Computed values

With PBEsol on HSE06 geometries, we obtain for a scandium dopant on a hafnium site (Sc_Hf) in zircon-type HfSiO4 (charge +1, spin 1, about C1 symmetry, nucleus: Si with 4 O at 1.60 to 1.71 Å, 1.71 Å from the atom with the most spin) (remark: a lower, rearranged state exists; the isotropic part lacks core polarization) an isotropic HFCC of ²⁹Si of 8.95 MHz and a ²⁹Si anisotropic hyperfine parameter b (with A∥ = a + 2b) of 0.23 MHz.
With DD-PBE0 on HSE06 geometries, we obtain for a complex of substitutional bismuth and substitutional sulfur (Bi_Si–S_Si) in Si (charge 0, spin 1/2, about Cs symmetry, nucleus: Si with 1 S at 2.30 Å and 3 Si at 2.33 to 2.36 Å, 4.0 Å from the atom with the most spin) (remark: probably depends on the cell's size; the isotropic part lacks core polarization) an isotropic HFCC of ²⁹Si of -14.7 MHz and a ²⁹Si anisotropic hyperfine parameter b (with A∥ = a + 2b) of -7.91 MHz.
With PBEsol on HSE06 geometries, we obtain for a complex of a sulfur dopant on an oxygen site and a silicon vacancy defect (S_O–Vac_Si) in α-quartz SiO2 (P3221) (charge +1, spin 1/2, about C1 symmetry, nucleus: Si with 4 O at 1.59 to 1.64 Å, 2.99 Å from the atom with the most spin) (remark: this charge is never the stable one; the isotropic part lacks core polarization) an isotropic HFCC of ²⁹Si of 11.7 MHz and a ²⁹Si anisotropic hyperfine parameter b (with A∥ = a + 2b) of -1.67 MHz.
With PBEsol on HSE06 geometries, we obtain for interstitial Si in 4H-SiC (P63mc) (4H polytype, charge +1, spin 1/2, about C1 symmetry, nucleus: Si with 4 C at 1.82 to 2.03 Å and 1 Si at 2.35 Å, 3.43 Å from the atom with the most spin) (remark: this charge is never the stable one; probably depends on the cell's size; sensitive to the k-mesh; rough, as it's sensitive to the k-mesh; the isotropic part lacks core polarization) an isotropic HFCC of ²⁹Si of -36.3 MHz and a ²⁹Si anisotropic hyperfine parameter b (with A∥ = a + 2b) of -5.21 MHz.
With PBEsol on HSE06 geometries, we obtain for a nickel dopant on a silicon site (Ni_Si) in zinc-blende SiGe (an ordered alloy, charge -1, spin 1/2, about Cs symmetry, nucleus: Si with 4 Ge at 2.40 to 2.43 Å, 3.71 Å from the atom with the most spin, mean of 2 alike) (remark: not the lowest state that a search found; not HSE06's ground state; the isotropic part lacks core polarization) an isotropic HFCC of ²⁹Si of -15.1 MHz and a ²⁹Si anisotropic hyperfine parameter b (with A∥ = a + 2b) of -2.04 MHz.
With DD-PBE0 on HSE06 geometries, we obtain for a complex of an oxygen dopant on a phosphorus site and a silicon dopant on a gallium site (O_P–Si_Ga) in GaP (charge -1, spin 1/2, about C1 symmetry, nucleus: Si with 1 O at 1.60 Å and 3 P at 2.26 to 2.36 Å, part of the defect, 3.74 Å from the atom with the most spin) (remark: this charge is never the stable one; rough, as it's sensitive to the k-mesh; the isotropic part lacks core polarization) an isotropic HFCC of ²⁹Si of -8.35 MHz and a ²⁹Si anisotropic hyperfine parameter b (with A∥ = a + 2b) of -0.26 MHz.
With PBEsol on HSE06 geometries, we obtain for Ag on Zn's site next to Si on Zn's site in wurtzite ZnO (P63mc) (charge +2, spin 1/2, about C1 symmetry, nucleus: Si with 4 O at 1.63 to 1.67 Å, part of the defect, 3.59 Å from the atom with the most spin) (remark: the isotropic part lacks core polarization) an isotropic HFCC of ²⁹Si of 0.04 MHz and a ²⁹Si anisotropic hyperfine parameter b (with A∥ = a + 2b) of -0.16 MHz.
With HSE06, we obtain for a complex of a carbon dopant on a nitrogen site and a carbon dopant on a nitrogen site (C_N–C_N) in Si2N2O (Cmc21) (charge -1, spin 1/2, about C1 symmetry, nucleus: Si with 1 O at 1.64 Å, 2 N at 1.72 to 1.73 Å and 1 C at 1.79 Å, 1.79 Å from the atom with the most spin) (remark: the isotropic part lacks core polarization) an isotropic HFCC of ²⁹Si of 32.3 MHz and a ²⁹Si anisotropic hyperfine parameter b (with A∥ = a + 2b) of -1.46 MHz.
Calculations on an iridium interstitial defect (Ir_i) in β-Si3N4 (charge 0, spin 1/2, about C1 symmetry, nucleus: Si with 4 N at 1.74 to 1.82 Å and 1 Ir at 2.34 Å, 2.34 Å from the atom with the most spin) with PBEsol on HSE06 geometries (remark: the isotropic part lacks core polarization) yield an isotropic HFCC of ²⁹Si of 10.5 MHz and a ²⁹Si anisotropic hyperfine parameter b (with A∥ = a + 2b) of -0.54 MHz.
Calculations on O on As's site next to Si on Ga's site in zinc-blende GaAs (F-43m) (charge +1, spin 1/2, about C1 symmetry, nucleus: Si with 1 O at 1.62 Å and 3 As at 2.38 to 2.48 Å, part of the defect, 3.96 Å from the atom with the most spin) with HSE06 (remark: this charge is never the stable one; rough, as it's sensitive to the k-mesh; the isotropic part lacks core polarization) yield an isotropic HFCC of ²⁹Si of -0.05 MHz and a ²⁹Si anisotropic hyperfine parameter b (with A∥ = a + 2b) of -1.64 MHz.
Calculations on a complex of a lanthanum dopant on a zirconium site and an yttrium dopant on a zirconium site (La_Zr–Y_Zr) in zircon (ZrSiO4) (charge 0, spin 1, about C1 symmetry, nucleus: Si with 4 O at 1.60 to 1.62 Å, 6.5 Å from the atom with the most spin) with DD-PBE0 on HSE06 geometries (remark: the defect's images may have set the spin's place; the isotropic part lacks core polarization) yield an isotropic HFCC of ²⁹Si of 16.0 MHz and a ²⁹Si anisotropic hyperfine parameter b (with A∥ = a + 2b) of -0.18 MHz.